First-principles data

Na2Li2OsO6 (P-31m) by DFT-r2SCAN => field gradient Vzz (Na) -0.94 ×10²¹ V/m², field gradient's asymmetry (Na) 0.00, quadrupole coupling size (Na) 2.36 MHz, highest NQR line (Na) 1.18 MHz, field gradient Vzz (Li) 0.038 ×10²¹ V/m², field gradient's asymmetry (Li) 0.00
Cu2TiSb (P4/mmm) by DFT-r2SCAN => field gradient Vzz (Cu) -3.46 ×10²¹ V/m², field gradient's asymmetry (Cu) 0.33, quadrupole coupling size (Cu) 18.4 MHz, highest NQR line (Cu) 9.36 MHz, field gradient Vzz (Ti) -3.13 ×10²¹ V/m², field gradient's asymmetry (Ti) 0.00
C22H38N2O6S2 (P-1) by r2SCAN+rVV10 => field gradient Vzz (N) -2.06 ×10²¹ V/m², field gradient's asymmetry (N) 0.91, quadrupole coupling size (N) 1.02 MHz, highest NQR line (N) 0.994 MHz, field gradient Vzz (S) 0.76 ×10²¹ V/m², field gradient's asymmetry (S) 0.68
Li3BaReN3 (R-3) by DFT-r2SCAN => field gradient Vzz (Li) 0.108 ×10²¹ V/m², field gradient's asymmetry (Li) 0.92, quadrupole coupling size (Li) 0.104 MHz, highest NQR line (Li) 0.059 MHz, field gradient Vzz (Ba) -14.9 ×10²¹ V/m², field gradient's asymmetry (Ba) 0.00
Ca2AcPaSe6 (R3) by r2SCAN+rVV10 => field gradient Vzz (Ac) 10.3 ×10²¹ V/m², field gradient's asymmetry (Ac) 0.00, field gradient Vzz (Pa) -4.87 ×10²¹ V/m², field gradient's asymmetry (Pa) 0.00
Zr2CP (P63/mmc) by DFT-r2SCAN => field gradient Vzz (P) -0.78 ×10²¹ V/m², field gradient's asymmetry (P) 0.00
Rb3CaMg2F9 (P-3m1) by DFT-r2SCAN => field gradient Vzz (Ca) -0.68 ×10²¹ V/m², field gradient's asymmetry (Ca) 0.00, quadrupole coupling size (Ca) 0.673 MHz, highest NQR line (Ca) 0.144 MHz, field gradient Vzz (Mg) 0.081 ×10²¹ V/m², field gradient's asymmetry (Mg) 0.00
Mn2Ti3W(PO4)6 (R3) by r2SCAN+U => field gradient Vzz (W) 3.53 ×10²¹ V/m², field gradient's asymmetry (W) 0.00
HfZrB3 (Cmcm) by DFT-r2SCAN => field gradient Vzz (Hf) -12.9 ×10²¹ V/m², field gradient's asymmetry (Hf) 0.23, quadrupole coupling size (Hf) 1051 MHz, highest NQR line (Hf) 224 MHz, field gradient Vzz (Zr) 3.93 ×10²¹ V/m², field gradient's asymmetry (Zr) 0.10
TiRh4Zn2Ge (P4/mmm) by DFT-r2SCAN => field gradient Vzz (Ge) -0.55 ×10²¹ V/m², field gradient's asymmetry (Ge) 0.00, quadrupole coupling size (Ge) 2.60 MHz, highest NQR line (Ge) 0.433 MHz
LaYAu2Si2 (P-3m1) by DFT-r2SCAN => field gradient Vzz (La) -1.60 ×10²¹ V/m², field gradient's asymmetry (La) 0.00, quadrupole coupling size (La) 7.99 MHz, highest NQR line (La) 1.71 MHz, field gradient Vzz (Y) -0.74 ×10²¹ V/m², field gradient's asymmetry (Y) 0.00
1T-tantalum disulphide (P-3m1) by r2SCAN+rVV10 => field gradient Vzz (Ta) -16.1 ×10²¹ V/m², field gradient's asymmetry (Ta) 0.00, quadrupole coupling size (Ta) 1233 MHz, highest NQR line (Ta) 264 MHz, field gradient Vzz (S) -0.96 ×10²¹ V/m², field gradient's asymmetry (S) 0.00